{"formula": "Hf2B2N", "sg": "P-6m2, No. 187", "xc": "DFT (r2SCAN)", "crystallographic density Dx [g/cc]": 12.12, "cohesive energy [eV atom⁻¹]": 7.23, "N(EF) [per eV per atom]": 0.232}
{"formula": "Pd5Au2O8", "sg": "P4_12_12, No. 92", "xc": "DFT-PBEsol", "ΔHf [eV atom⁻¹]": -0.35}
{"formula": "bismuth monotelluride", "sg": "R-3m, No. 166", "xc": "r2SCAN+rVV10", "principal plasma energy ratio ħω_p,mid/ħω_p,max": 1, "flat-surface absorptance averaged over the solar spectrum [%]": 6, "plasmonic FOM (−Re ε/Im ε) at 350 nm": 4.31, "R(350 nm) [%]": 86, "polarization contrast in reflectance at 350 nm [points]": 1}
{"formula": "TeSe2", "sg": "R-3, No. 148", "xc": "DFT (r2SCAN)", "compression modulus [GPa]": 10}